DFT results

S substituting Co at the Σ3 (112)[1-10] symmetric tilt GB in Fm3̄m fluorite CoSi2 (solute swapped for a Co atom 3.2 Å from the plane of the boundary, one per 1.04 nm² of boundary area) was studied in r2SCAN meta-GGA (remark: not checked against measurements), where its solute binding energy relative to a substitutional site in bulk CoSi2, negative if bound equals 0.82 eV.
CoSi2(111) (Si-terminated)/WC-type TaN(0001) (Ta-terminated) CSL interface with Zn in place of Co (areal solute density 1/0.86 nm⁻², commensurate 7:12 surface cells, θ = 10.9°, ε(TaN) = -2.2%, -2.2%) was studied in RPBE (remark: not checked against measurements; an idealized interface, with no sites tried inside the TaN), where its segregation energy at the most stable site, relative to a substitutional site in bulk CoSi2 (negative = favorable segregation) equals -0.47 eV.
Within r2SCAN meta-GGA, substitutional Cu on the Co site at the coincidence-site interface of Si-terminated CoSi2(111) and elemental Ru(0001) (solute coverage 1 atom per 0.86 nm², 7:13 coincidence cell, 5.2° rotation, Ru strained 2% and 2%) (remark: not checked against measurements; an idealized interface, with no sites tried inside the Ru) is found to have a segregation energy at the most stable site, relative to a substitutional site in bulk CoSi2 (negative = favorable segregation) of -0.23 eV.